Calculated properties

| Crystal | System | Theory | Remark | Formation plus migration energy for long-range diffusion, from the lowest-energy site, charge state +1 [eV] |
|---|---|---|---|---|
| interstitial H in amorphous In-Ga-Zn oxide (In:Ga:Zn = 5:1:3) | 168-atom sample no. 4, Fermi level at the conduction band minimum, against ½H2 | DD-PBE0 | a learned potential made the glass; the activation energy is too high, to judge by measurements | 0.17 |
| H interstitial in an amorphous In-Mg mixed oxide (In:Mg = 5:1 by moles of metal) | Δμ = 0 relative to ½H2, EF = CBM, sample 6 with 145 atoms | HSE06 | a learned potential made the glass; the activation energy is too high, to judge by measurements on In-Ga-Zn oxides | -0.14 |
| interstitial H in amorphous In2O3 (in cells of 150 atoms) | Δμ = 0 relative to ½H2, EF = CBM, sample 2 with 150 atoms | r2SCAN | a learned potential made the glass; the activation energy is too high, to judge by measurements on In-Ga-Zn oxides | -0.49 |
| H interstitial in an amorphous In-W mixed oxide (In:W = 14:1 by moles of metal) | Δμ = 0 relative to ½H2, EF = CBM, sample 2 with 156 atoms | HSE06 (relaxed in HSE06) | a learned potential made the glass; the activation energy is too high, to judge by measurements on In-Ga-Zn oxides | 0.00 |
| hydrogen interstitial defect in amorphous In-Hf-Zn oxide of metal composition In:Hf:Zn = 3:1:2 | Δμ = 0 relative to ½H2, EF = CBM, sample 3 with 145 atoms | HSE06 | a learned potential made the glass; the activation energy is too high, to judge by measurements on In-Ga-Zn oxides | 0.34 |
| interstitial H in amorphous In-Ga-Sn oxide (In:Ga:Sn = 4:1:1) | 155-atom sample no. 5, Fermi level at the conduction band minimum, against ½H2 | DD-PBE0 | a learned potential made the glass; the activation energy is too high, to judge by measurements on In-Ga-Zn oxides | 0.12 |
| interstitial H in amorphous In-Sn-Zn oxide (In:Sn:Zn = 4:1:1) | 150-atom sample no. 6, Fermi level at the conduction band minimum, against ½H2 | r2SCAN | a learned potential made the glass; the activation energy is too high, to judge by measurements on In-Ga-Zn oxides | -0.27 |
| hydrogen interstitial defect in amorphous In-Sn-Zn oxide of metal composition In:Sn:Zn = 3:1:2 | sample mean, EF at the conduction-band edge, referenced to ½H2 | HSE06 | a learned potential made the glass; the activation energy is too high, to judge by measurements on In-Ga-Zn oxides | -0.15 |
| H interstitial in an amorphous In-Sn mixed oxide (In:Sn = 9:1 by moles of metal) | Δμ = 0 relative to ½H2, EF = CBM, sample 6 with 153 atoms | HSE06 | a learned potential made the glass; the activation energy is too high, to judge by measurements on In-Ga-Zn oxides | -0.42 |